TASK run on N on O's site near the interface of monoclinic HfO2(001) on amorphous SiO2, 0.5 Å into monoclinic HfO2 from interface 2, site bonded to 2 Hf + 1 Si (remark: one site in one model; involves a charge at which the stack's own anions bond to each other; the same calculation in HSE06 missed its lab check) finished: thermodynamic transition level ε(+2/+1) referenced to the valence band maximum of monoclinic HfO2 = 0.37 eV, thermodynamic transition level ε(+1/0) referenced to the valence band maximum of monoclinic HfO2 = 0.48 eV